Relaxed structures from a DFT study of an O vacancy near the interface of amorphous Al2O3 on SnO(001)

They can include metastable forms and reference structures, such as a clean host or a free molecule. Learned potentials proposed many of the starting structures, and made any amorphous part.

A reaction's end (Al50HO122Sn48, charge +1), relaxed in HSE06+D3(BJ):
221
Lattice="10.7281 0 0 0 10.7281 0 0 0 28.4067" pbc="T T T"
Sn 7.086 2.017 1.689
Sn 1.738 2.095 1.734
Sn 4.522 4.69 1.675
Sn 9.941 4.78 1.667
Sn 7.158 7.428 1.664
Sn 9.704 10.164 1.696
Sn 1.815 7.522 1.884
Sn 4.292 10.068 1.895
O 8.537 3.409 2.711
O 0.299 0.803 2.847
O 5.912 6.012 2.817
O 3.222 6.117 2.795
O 8.6 6.096 2.802
O 5.708 8.694 2.824
O 5.648 0.646 2.863
O 8.325 0.745 2.943
O 5.854 3.326 2.917
O 3.173 3.416 2.898
O 0.565 6.18 2.9
O 8.403 8.78 2.892
O 0.351 8.861 2.857
O 2.965 0.736 2.967
O 0.482 3.485 2.951
O 3.033 8.769 3.142
Sn 7.239 4.712 3.944
Sn 9.76 2.12 3.996
Sn 1.857 4.766 4.029
Sn 4.527 7.338 4.038
Sn 9.802 7.456 3.999
Sn 7.054 10.083 4.023
Sn 4.435 2.064 4.051
Sn 1.61 10.185 4.096
Sn 1.761 2.014 6.496
Sn 7.123 1.987 6.485
Sn 4.551 4.659 6.489
Sn 9.915 4.696 6.479
Sn 1.822 7.378 6.489
Sn 7.187 7.356 6.486
Sn 4.39 10.023 6.494
Sn 9.749 10.056 6.492
O 3.029 0.647 7.648
O 5.714 0.625 7.604
O 0.352 0.677 7.604
O 3.178 3.329 7.606
O 8.543 3.339 7.567
O 3.231 6.012 7.597
O 5.916 5.991 7.642
O 8.594 6.024 7.614
O 0.399 8.723 7.584
O 5.769 8.675 7.59
O 8.393 0.661 7.673
O 5.861 3.309 7.692
O 0.489 3.36 7.684
O 0.555 6.042 7.65
O 3.092 8.69 7.714
O 8.453 8.701 7.686
Sn 4.448 1.971 8.767
Sn 9.806 2.003 8.753
Sn 1.872 4.684 8.759
Sn 7.239 4.663 8.755
Sn 4.51 7.334 8.761
Sn 9.871 7.365 8.763
Sn 1.711 10.042 8.764
Sn 7.073 10.028 8.768
Sn 1.787 1.881 11.183
Sn 4.63 4.595 11.215
Sn 9.936 4.55 11.176
Sn 1.931 7.292 11.212
Sn 7.17 7.317 11.235
Sn 9.754 10.014 11.222
Sn 7.125 1.923 11.259
Sn 4.414 9.963 11.273
O 3.23 3.223 12.249
O 0.344 0.585 12.323
O 8.576 3.264 12.324
O 3.292 5.914 12.341
O 8.663 5.949 12.313
O 0.423 8.616 12.295
O 3.022 0.565 12.413
O 5.71 0.589 12.399
O 8.383 0.568 12.425
O 0.532 3.25 12.377
O 0.619 5.944 12.351
O 5.983 5.947 12.401
O 5.813 8.645 12.377
O 5.891 3.273 12.492
O 3.118 8.604 12.504
O 8.503 8.601 12.514
Sn 9.931 7.261 13.281
Sn 1.952 4.531 13.423
Sn 9.847 1.94 13.532
Sn 4.439 1.93 13.558
Sn 7.278 4.601 13.552
Sn 4.541 7.259 13.588
Sn 1.72 9.984 13.552
Sn 7.08 9.989 13.578
O 10.488 4.693 15.605
Al 10.47 6.644 15.802
O 1.57 6.321 15.997
Al 1.425 4.6 16.426
O 3.124 8.816 16.539
O 0.222 8.264 16.642
O 2.746 3.644 16.892
O 9.036 6.28 16.926
Al 1.934 7.707 16.964
Al 9.586 4.595 17.108
O 9.285 0.192 17.202
O 0.832 1.756 17.279
Al 2.467 2.145 17.649
O 8.809 3.113 17.608
O 5.964 4.095 17.712
Al 10.136 9.386 17.669
Al 3.977 9.693 17.707
O 3.662 0.754 17.791
Al 9.971 1.72 17.779
O 0.386 4.774 18.01
O 8.558 8.822 18.2
Al 7.156 3.123 18.44
Al 8.443 7.071 18.4
Al 8.149 0.026 18.585
O 4.428 6.51 18.551
O 1.821 7.098 18.679
O 6.944 1.406 18.851
O 6.829 6.739 18.856
Al 5.474 7.875 18.956
Al 5.807 5.197 19.057
H 6.283 9.716 19.157
O 0.2 9.373 19.251
O 2.968 9.588 19.279
O 9.449 1.196 19.444
Al 0.532 5.92 19.36
O 2.421 2.09 19.525
Al 3.304 0.565 19.552
O 9.463 6.173 19.551
Al 3.287 6.048 19.761
O 7.039 9.985 19.792
O 7.138 4.149 19.897
Al 1.755 8.459 19.986
O 1.893 4.994 20.24
Al 6.389 0.883 20.539
O 4.612 5.08 20.523
O 4.59 0.638 20.707
Al 2.076 3.284 20.788
O 0.528 7.162 20.808
O 5.668 8.238 20.775
Al 10.351 9.525 20.947
Al 9.875 1.891 21
O 3.011 7.34 21.008
Al 9.381 6.532 21.344
O 8.953 8.408 21.294
O 0.506 2.91 21.393
O 1.355 9.5 21.411
O 6.177 2.341 21.522
Al 7.209 8.961 21.527
Al 7.228 3.878 21.653
O 10.086 0.34 21.821
O 8.797 3.019 21.841
O 3.484 3.126 21.854
O 7.849 5.757 21.952
Al 4.439 7.853 21.965
O 7.071 10.71 22.01
Al 4.573 1.807 22.065
Al 1.418 6.282 22.134
Al 4.326 4.791 22.301
O 10.536 5.428 22.319
O 4.941 6.447 22.823
Al 10.062 3.774 22.925
O 2.608 5.209 22.948
O 3.797 9.152 22.994
Al 2.021 9.251 22.975
O 6.013 4.316 23.084
O 6.91 8.217 23.1
Al 6.694 6.307 23.185
O 1.465 7.617 23.361
Al 7.42 0.576 23.616
Al 10.546 0.559 23.56
O 4.377 1 23.59
O 10.623 2.272 23.879
O 1.356 10.531 23.918
O 8.985 10.669 24.123
O 7.275 2.22 24.151
O 9.111 4.292 24.356
Al 4.647 9.912 24.393
Al 5.855 3.299 24.722
O 3.998 3.59 24.654
Al 2.658 4.742 24.689
O 6.417 10.342 24.778
O 7.148 6.593 24.866
Al 6.931 8.401 24.914
Al 3.735 1.745 25.142
Al 1.453 7.298 25.079
O 1.075 4.245 25.264
O 5.133 8.349 25.258
Al 8.352 2.911 25.486
O 2.914 6.328 25.498
O 10.645 6.629 25.518
Al 0.501 2.49 25.593
O 2.1 1.776 25.735
Al 10.064 4.942 25.727
O 3.606 10.562 25.672
O 1.468 8.823 25.844
O 5.298 1.974 25.914
O 6.969 3.975 25.935
Al 9.106 10.543 25.915
Al 1.684 10.665 25.874
O 10.691 0.552 25.975
O 8.472 8.814 26.008
Al 4.332 7.165 26.345
Al 6.32 0.668 26.423
O 8.018 1.121 26.411
Al 7.058 5.663 26.368
O 9.841 3.236 26.457
Al 9.568 7.488 26.698
O 8.751 5.906 26.879
O 5.558 6.183 27.02
O 3.438 8.192 27.473
Al 3.889 9.943 27.462
O 5.556 10.4 27.56
Al 1.6 8.63 27.669
O 2.12 10.354 27.708
O 10.655 8.123 27.875
